Computed values

four-coordinate vacancy with one La neighbor in the polar phase of HfO2 at a relative chemical potential Δμ(O) of −2 eV by HSE06 (remark: Fermi level 2 eV below the conduction edge) => ΔEf 3.81 eV